Simulation summary

Formula, Space group, System, Method, Result, experiment
CaTaN2, R-3m, -, r2SCAN, ρ_calc 8.61 g/cm3; ΔE vs. competing phases 14 meV/atom; cohesive energy 6.32 eV per atom; Fermi-level density of states 0.31 per eV per atom, -
TaZr2CN2, P-3m1, -, r2SCAN, ρ_calc 9.42 g/cm3; cohesive energy 7.44 eV per atom; Fermi-level density of states 0.29 per eV per atom, -
W2Hg2TeSe3, P3m1, -, r²SCAN+rVV10, ρ_calc 10.13 g/cm3; ΔE vs. competing phases 58 meV/atom; cohesive energy 3.94 eV per atom, -
Na2BeCl4 (sodium tetrachloroberyllate), Pc, -, r2SCAN, ρ_calc 2.01 g/cm3; ΔE vs. competing phases 49 meV/atom, -
ScU2B6C3, P6/mmm, -, r2SCAN, ρ_calc 8.16 g/cm3; ΔE vs. competing phases -38 meV/atom; cohesive energy 6.84 eV per atom; Fermi-level density of states 0.42 per eV per atom, -
SnInSbO6, P312, -, r2SCAN, ρ_calc 6.81 g/cm3; ΔE vs. competing phases 53 meV/atom; cohesive energy 4.52 eV per atom, -
ScLiC2, Immm, -, r2SCAN, ρ_calc 2.75 g/cm3; ΔE vs. competing phases 131 meV/atom; cohesive energy 5.44 eV per atom; Fermi-level density of states 0.36 per eV per atom, -
CaCuBi, P63/mmc, -, r2SCAN, ρ_calc 6.97 g/cm3; cohesive energy 3.33 eV per atom; Fermi-level density of states 0.027 per eV per atom, -
Mo2Th2C3, C2/m, -, PBEsol, ρ_calc 10.50 g/cm3; Fermi-level density of states 0.35 per eV per atom, -
FeCrTi2, Fm-3m, -, r2SCAN, ρ_calc 6.14 g/cm3; ΔE vs. competing phases 76 meV/atom; cohesive energy 4.42 eV per atom; Fermi-level density of states 0.84 per eV per atom, -
V2BiSmO8, I-4, -, r2SCAN, ρ_calc 6.49 g/cm3; ΔE vs. competing phases 10 meV/atom, -
GaInCdTe4, I-4, -, r²SCAN+rVV10, ρ_calc 5.75 g/cm3; ΔE vs. competing phases 10 meV/atom; cohesive energy 2.88 eV per atom, -
MgLi3B4, P-6m2, -, r2SCAN, ρ_calc 1.51 g/cm3; ΔE vs. competing phases 68 meV/atom; cohesive energy 4.04 eV per atom; Fermi-level density of states 0.26 per eV per atom, -
BaCN2 (barium carbodiimide), P63/mmc, -, PBEsol, ρ_calc 3.80 g/cm3, "BaCN2 (orthorhombic, Pn21a or Pnma): density 3.11 g/cm³ (single crystal, X-ray density, X-ray diffraction)"
LuOAt, P21/m, -, r²SCAN+D4, ρ_calc 7.89 g/cm3, -
RhNbGe, F-43m, -, r2SCAN, ρ_calc 8.51 g/cm3; cohesive energy 5.90 eV per atom, -
Ta4Zn3Mg5O18, P3, without spin polarization, r²SCAN+rVV10, ρ_calc 6.86 g/cm3; cohesive energy 6.14 eV per atom, -
RuNi2Y4I2, P-3m1, -, r²SCAN+rVV10, ρ_calc 6.11 g/cm3; ΔE vs. competing phases 68 meV/atom; cohesive energy 4.79 eV per atom; Fermi-level density of states 0.77 per eV per atom, -
ScCoSi2, Cmcm, -, r²SCAN+rVV10, ρ_calc 4.53 g/cm3; ΔE vs. competing phases 59 meV/atom; cohesive energy 5.38 eV per atom; Fermi-level density of states 0.45 per eV per atom, -
NiTeO4, Cmmm, -, r²SCAN+rVV10, ρ_calc 6.43 g/cm3; ΔE vs. competing phases 22 meV/atom; cohesive energy 4.30 eV per atom, -
HgSi2O4, Imma, -, r2SCAN, ρ_calc 4.68 g/cm3; ΔE vs. competing phases 47 meV/atom; cohesive energy 5.57 eV per atom, -
LiAsF6 (lithium hexafluoroarsenate(V)), Fm-3m, -, r2SCAN, ρ_calc 3.06 g/cm3; ΔE vs. competing phases 15 meV/atom, -
NaSbTe2, R-3m, -, optB86b-vdW, ρ_calc 5.28 g/cm3, "NaSbTe2 (cubic, Fm-3m): density 5.24 g/cm³ (X-ray density, metastable, quenched)"
BeV2C2, P-3m1, -, r2SCAN, ρ_calc 5.05 g/cm3; cohesive energy 6.14 eV per atom; Fermi-level density of states 0.42 per eV per atom, -